Calculated properties

TmMgGa [P-62m]
functional: r²SCAN + spin-orbit coupling
remark: The undoped crystal's own electrons and holes change the coefficient by 10 μV/K or more up to 10²⁰ per cm³ at 300 K, up to 10²¹ at 600 K and up to 10²¹ at 900 K, and the second set's often at heavier doping and lower temperature too. Those values, of which some even have their sign reversed, hang on the overlap, and on giving electrons and holes the same relaxation time. r2SCAN can close a real gap. In the DFT code and without spin-orbit coupling, HSE06 gives these bands no gap
undoped conductivity over relaxation time (a, 300 K): 46 ×10¹⁸ per Ω m s
undoped conductivity over relaxation time (a, 600 K): 48 ×10¹⁸ per Ω m s
undoped conductivity over relaxation time (a, 900 K): 51 ×10¹⁸ per Ω m s
undoped conductivity over relaxation time (c, 300 K): 110 ×10¹⁸ per Ω m s
undoped conductivity over relaxation time (c, 600 K): 100 ×10¹⁸ per Ω m s
undoped conductivity over relaxation time (c, 900 K): 110 ×10¹⁸ per Ω m s

orthorhombic ScRhSi2 [Pnma]
functional: HSE06 + spin-orbit coupling
undoped conductivity over relaxation time (a, 300 K): 100 ×10¹⁸ per Ω m s
undoped conductivity over relaxation time (a, 600 K): 100 ×10¹⁸ per Ω m s
undoped conductivity over relaxation time (a, 900 K): 97 ×10¹⁸ per Ω m s
undoped conductivity over relaxation time (b, 300 K): 250 ×10¹⁸ per Ω m s
undoped conductivity over relaxation time (b, 600 K): 250 ×10¹⁸ per Ω m s
undoped conductivity over relaxation time (b, 900 K): 250 ×10¹⁸ per Ω m s

monoclinic Ba2ZnBiAs [P2_1/m]
functional: r²SCAN + spin-orbit coupling
remark: The undoped crystal's own electrons and holes change the coefficient by 10 μV/K or more up to 10¹⁸ per cm³ at 600 K and up to 10¹⁹ at 900 K, and the second set's often at heavier doping and lower temperature too. Those values hang on the gap, and on giving electrons and holes the same relaxation time. r2SCAN usually makes a gap too narrow. HSE06 gives these bands a gap of 0.57 eV
undoped conductivity over relaxation time (best conducting, 300 K): 0.0032 ×10¹⁸ per Ω m s
undoped conductivity over relaxation time (best conducting, 600 K): 0.38 ×10¹⁸ per Ω m s
undoped conductivity over relaxation time (best conducting, 900 K): 2.3 ×10¹⁸ per Ω m s
undoped conductivity over relaxation time (second, 300 K): 0.00071 ×10¹⁸ per Ω m s
undoped conductivity over relaxation time (second, 600 K): 0.084 ×10¹⁸ per Ω m s
undoped conductivity over relaxation time (second, 900 K): 0.50 ×10¹⁸ per Ω m s

rhombohedral WTe2 (tungsten ditelluride) [R3m]
functional: r²SCAN + spin-orbit coupling
remark: The undoped crystal's own electrons and holes change the coefficient by 10 μV/K or more up to 10¹⁹ per cm³ at 900 K, and the second set's often at heavier doping and lower temperature too. Those values hang on the gap, and on giving electrons and holes the same relaxation time. r2SCAN usually makes a gap too narrow. HSE06 gives these bands a gap of 0.96 eV
undoped conductivity over relaxation time (600 K): 0.0058 ×10¹⁸ per Ω m s
undoped conductivity over relaxation time (900 K): 0.13 ×10¹⁸ per Ω m s